Computed values

With DFT-r2SCAN, we obtain for BaSr₄Ga₂ in #65 a Drude plasma frequency of 1.81 eV, a root-mean-square Fermi velocity of 2.66 ×10⁵ m/s, a λ × ρ0 of 46.1 ×10⁻¹⁶ Ω m², a minimum plasma frequency of 1.69 eV, a maximum Drude plasma frequency of 1.91 eV and a ρλ product along the best axis of 41.7 ×10⁻¹⁶ Ω m².
Calculations on ordered BiTeBr₀.₅Cl₀.₅ in #156 with r2SCAN+rVV10 yield a nearest-neighbour Bi–Cl distance of 2.97 Å, a nearest-neighbour Bi–Te distance of 3.02 Å and a nearest-neighbour Bi–Br distance of 3.10 Å.
With r2SCAN with spin–orbit coupling, we obtain for Y2GeNbN5 in Cmc21 a spin-orbit-induced spin splitting in the valence band of 0.00 meV and a CB spin splitting of 0.00 meV.
With DFT-r2SCAN, we obtain for Y₆Mg₂₃Pt in #225 a C_abs/V of a small sphere in water (400–700 nm) of 16 μm²/μm³ and a C_abs/V of a small sphere in water (700–1350 nm) of 3.6 μm²/μm³.